Calculated properties

- Al(acac)(CH3) adsorbed on Al-terminated RuAl(100), acac: acetylacetonate: rev-vdW-DF2 net atoms-in-molecules (AIM) charge of the adsorbate -1.16 e, ΔΦ (after minus before adsorption) at one adsorbate per 1.07 nm² 0.10 eV, highest adsorbate normal-mode frequency (harmonic approximation) 3049 cm^-1
- SiBr4 adsorbed on Ru(0001), with a full layer of H in fcc hollows, coverage 0.99 per nm², intact: r2SCAN+rVV10 net QTAIM charge of the adsorbate 0.00 e, adsorption-induced work function change -0.13 eV
- SiHCH3 adsorbed on Co/Si-terminated CoSi(100): rev-vdW-DF2 (remark: some starts fell apart, so it may be short-lived) net atoms-in-molecules (AIM) charge of the adsorbate 0.25 e, ΔΦ (after minus before adsorption) at one adsorbate per 1.17 nm² -0.41 eV, highest adsorbate normal-mode frequency (harmonic approximation) 3039 cm^-1
- O3 adsorbed on bare Ni(111), coverage 1.20 per nm², intact: r2SCAN+rVV10 (remark: a lower site may have been missed; at best metastable, as a reacted form is lower in r2SCAN+rVV10) net QTAIM charge of the adsorbate -1.16 e, adsorption-induced work function change 0.46 eV, magnitude of the net Hirshfeld spin moment on the adsorbate 0.21 μB